According to MACE-MPA-0 (machine-learned potential), a rhodium atom occupying a silicon lattice site (Rh_Si) in zinc blende SiGe in F-43m, No. 216 (1 in every 16 substituted) has a substitution energy of 0.74 eV.
At the OFR2 level, a platinum atom occupying a rhodium lattice site (Pt_Rh) in MgScRhZn in F-43m, No. 216 (1 in every 8 substituted) (remark: doubtful: it includes the strain energy of another functional's geometry) shows a substitution energy of -0.97 eV.
According to PBEsol, Se substituting for Te in Pb7S6Te in R-3m (1 in 4) has a substitution energy of -0.37 eV.
According to MACE-MPA-0 (machine-learned potential), an arsenic atom occupying a phosphorus lattice site (As_P) (site 1 of 2) in Y5HfP6 in C2/m, No. 12 (1 in every 18 substituted) has a substitution energy of 0.27 eV.
At the optB86b-vdW level, a silicon atom occupying an antimony lattice site (Si_Sb) in BaInSb in Pnma, No. 62 (1 in every 8 substituted) (remark: doubtful: it includes the strain energy of another functional's geometry) shows a substitution energy of 1.26 eV.
At the PBEsol level, a vanadium atom occupying a tungsten lattice site in Al2WO6 in P42/mnm, No. 136 (1 in every 4 substituted) shows a substitution energy of 1.72 eV.
At the TPSS level, Ti substituting for Ge in α-cristobalite GeO2 in P41212 (1 in 8) (remark: doubtful: it includes the strain energy of another functional's geometry) shows a substitution energy of -4.12 eV.
At the PBEsol level, an aluminum atom occupying a scandium lattice site (Al_Sc) (4-fold site) in Sc5AgSe8 in I-4m2, No. 119 (1 in every 10 substituted) shows a substitution energy of 1.64 eV.
At the r2SCAN level, a calcium atom occupying a strontium lattice site (Ca_Sr) in Sr3Ni4Sb4 in I-42m, No. 121 (1 in every 9 substituted) shows a substitution energy of 0.01 eV.
At the r2SCAN level, an indium atom occupying a germanium lattice site (In_Ge) in GeSi11 in R3, No. 146 (1 in every 4 substituted) (remark: doubtful) shows a substitution energy of 1.20 eV.
According to r2SCAN, a lutetium atom occupying a niobium lattice site (Lu_Nb) in rhombohedral LN in R3c, No. 161 (1 in every 8 substituted) has a substitution energy of 3.67 eV.
At the PBEsol level, a rhodium atom occupying an iron lattice site (Rh_Fe) in Heusler FeCo2Ga (1 in every 8 substituted) shows a substitution energy of 0.75 eV.
According to PBEsol, a sulfur atom occupying an oxygen lattice site (S_O) in Ba3SnO in Imma, No. 74 (1 in every 6 substituted) has a substitution energy of 2.01 eV.
According to PBEsol, a magnesium atom occupying a zinc lattice site (Mg_Zn) in Y4Au3Zn in P4/mmm, No. 123 (1 in every 4 substituted) has a substitution energy of 0.65 eV.
At the r2SCAN+SOC level, Li substituting for Zn in LaZnSi in P-6m2 (1 in 8) shows a substitution energy of 0.70 eV.
According to LDA, a selenium atom occupying a phosphorus lattice site (Se_P) in Al3N2P in I-4m2, No. 119 (1 in every 9 substituted) (remark: doubtful: it includes the strain energy of another functional's geometry) has a substitution energy of 0.15 eV.